DFT results

PBEsol+DMFT run on MnKCl3 (Pm-3m, no. 221), (111)-plane biaxial strain: -3%, cell clamped out of plane finished: largest local d moment surviving at long times in the paramagnet = 4.830 μ_B, maximum equal-time d-shell moment = 4.847 μ_B
DFT-PBEsol run on Zn2Cd3Se2Te3 (R3m, no. 160), +2.25% shear, axes [1-100] and [0001] finished: electron effective mass m* = 0.06 m₀